| Formula | Symmetry | System | Functional | E(ε) − E(0) [meV per atom] | Uniaxial stress (+ tensile, − compressive) [GPa] |
|---|---|---|---|---|---|
| rhombohedral In₂SeS | R3m | [0001] axis strained uniaxially by +1.5% | PET-OMat-S+D3(BJ) (machine-learned potential) | 0.524 | 0.364 |